DFT results

| Crystal | Space group | System | Method | Remark | Valence band maximum below the vacuum level [eV] |
|---|---|---|---|---|---|
| LiScSi2O6(001) | C2/c | t_film = 10.1 Å | DFT-PBEsol | - | 5.87 |
| SrLaAuSTe2(010) | Cmcm | t_film = 14.4 Å | PBEsol+D3(BJ) | - | 3.48 |
| VPt3S2Se6 | - | Rh_Pt (site 3 of 3) in a sheet, 16.7% Rh doping | DFT-HSE06 | - | 5.87 |
| magnesium cyanamide(110) | I-42d | t_film = 9.5 Å | DFT-HSE06 | doubtful: the cells may differ in a second way, such as a distortion that only some of them made, so their differences needn't come from the stated change | 7.09 |